Computed values

GGA-PBEsol predicts that the (11-20) surface of NaSe (P63/mmc) (11.6 Å film) has a calculated band-gap energy of 0.57 eV.
r2SCAN+rVV10 predicts that the (110) surface of VNiGa (I4mm) (3.8 Å film) has a calculated band-gap energy of 0.00 eV.
SCAN+rVV10 gives Cu2GeSe2Te (Imm2) a calculated band-gap energy of 0.00 eV.
OFR2 predicts that MgCd2S2Te (P3m1) has a calculated band-gap energy of 0.37 eV.
r²SCAN gives Ti2MnSe3S3 (Cm) a calculated band-gap energy of 0.00 eV.
vdW-DF-cx gives RhZn8 (I4/mmm) a calculated band-gap energy of 0.00 eV.
PBEsol+DMFT predicts that a (101) thin film of Zr3Fe2Au (about 9 Å thick (on the ordered crystal's own axes)) has a calculated band-gap energy of 0.00 eV.
HSE gives Pd2B (001) (Pnnm) (4.7 Å film) a calculated band-gap energy of 0.00 eV.
HSE predicts that Ag2HgGeS2Se2 (110) (Fmm2) (5.8 Å film) has a calculated band-gap energy of 2.05 eV.
HISS predicts that a (100) thin film of BaMgGa3 (about 14 Å thick) has a calculated band-gap energy of 0.00 eV.
GGA-PBEsol predicts that a (110) thin film of AuAg8 (about 12 Å thick ({100} on the underlying cubic axes), with In for the outermost Ag) has a calculated band-gap energy of 0.00 eV.
GLLB-SC predicts that SiO2 (P212121) has a calculated band-gap energy of 10.01 eV. As measured, SiO2 (quartz, P3121) has a band gap of 9.0 eV (approximate).